Task: estimate the HSE06-D3(BJ)//r2SCAN+rVV10 result for the etch step (*O)3SiF + COF2(g) → (*O)2SiF2 + *OCOF (COF2 breaking the Si-O back bond) on amorphous SiO2 with 4.1 OH per nm² (at the Si that starts bonded to F at 1.58, O at 1.60, O at 1.61 and O at 1.63 Å, whose 1.63 Å bond breaks, 1.45 nm² cell) (remark: r2SCAN+rVV10 missed its lab check on barriers; one patch of a glass that a learned potential made; one site of one small amorphous model; the reference surface relaxed to a lower form; the surface is metastable, as it has a lower form).
Answer: E_act (adsorbed reactants → TS) 2.08 eV, saddle-point energy relative to the separated-reactant asymptote 1.68 eV, reverse barrier 3.35 eV and Ea,overall (largest value of later-state energy minus earlier-state energy) 2.08 eV

Task: estimate the r2SCAN+rVV10 result for the etch step (*Si)SiH3 + H(g) → *Si• + SiH4(g) (H• breaking the last Si-Si back bond; once the site has reacted with 2 H2) on Si(100)-(2×1), with one H on each dimer atom (1.18 nm² cell) (remark: this method missed its lab check on barriers; no saddle was found; semilocal DFT tends to lower or remove radicals' barriers).
Answer: ΔE‡ relative to the initial state 0.00 eV and overall energy barrier, desorption included (largest energy rise from any state to any later state) 0.25 eV